First-principles data

Within G0W0@r²SCAN (with r²SCAN's spin-orbit coupling added), foordite SnNb2O6 is found to have a theoretical least direct gap by G0W0 with spin-orbit coupling of 3.16 eV and a theoretical excess of the least direct gap over the band gap by G0W0 with spin-orbit coupling of 0.12 eV.

Within Boltzmann equation in r²SCAN, KLuMg6S8 (R-3m) (temperature: 300) is found to have a mean lattice thermal conductivity at 300 K by the Boltzmann equation in r2SCAN of 9.60 W/(m K), a lattice thermal conductivity in r2SCAN at 300 K in the worst direction of 2.60 W/(m K), a ratio of the lattice thermal conductivity in r2SCAN at 300 K in the best direction to that in the worst of 5, a mean width of the phonons, as a share of their frequency, in r2SCAN at 300 K of 0.9 % and a share of the lattice thermal conductivity that is tunnelling between modes at 300 K by the Boltzmann equation in r2SCAN of 1.69 %.

monoclinic Sr2PbTiO6(010) (P21/c) was studied in DFT-r2SCAN, where its surface energy equals 0.9 J/m2.

cubic GeTe3O8 (Ia-3) was studied in r²SCAN, averaged at 300 K, over all directions, where its mean hole mass equals 6.60 mₑ.

Within DFT-r2SCAN, trigonal LiMnSe2 (P-3m1) (remark: the magnetic order is undecided) is found to have a net moment of 1.0 μB/atom.

triclinic NaTl2AgMo9Se11 (P-1) was studied in DFT-HSE06, where its net moment equals 0.0 μB/atom.

rhombohedral NaSc2ZrO2N2 (R-3m) was studied in r²SCAN+rVV10, where its density equals 4.72 g/cm³, its energy above competing phases equals 23 meV/atom, its cohesive energy equals 6.51 eV/atom and its states at Fermi level equals 0.12 per eV per atom.

Within DFT-r2SCAN, orthorhombic Hf3Co3SnSb2 (Imm2) is found to have a shear modulus of 71 GPa and a Young's modulus of 183 GPa.

rhombohedral Ni10Si3O16 (R-3m) was studied in harmonic phonons (r²SCAN, with PBEsol+U's Born charges), where its lowest optical phonon at Γ (negative if imaginary) by r2SCAN equals 136 cm⁻¹, its highest phonon at Γ without the LO shift by r2SCAN equals 869 cm⁻¹, its lowest phonon among the waves that double the cell (negative if imaginary) by r2SCAN equals 72 cm⁻¹, its most imaginary phonon (negative, or 0 if there is none) by r2SCAN equals 0 cm⁻¹, its top of the phonon spectrum by r2SCAN equals 929 cm⁻¹ and its mean phonon frequency by r2SCAN equals 405 cm⁻¹.

tetragonal SnGe2O6 (P42/mnm) (gap: G0W0) was studied in r²SCAN with the gap of G0W0@r²SCAN, with independent particles, where its highest principal long-wave refractive index equals 1.95 and its energy of the single oscillator that stands for its dispersion equals 11.7 eV.

La3CrS6 (Pnnm) was studied in DFT-r2SCAN, where its bulk modulus equals 78 GPa.

Within r²SCAN+U, Sr2AgCu2V3O12 (Fddd) is found to have a density of 4.92 g/cm³ and an energy above competing phases of 35 meV/atom.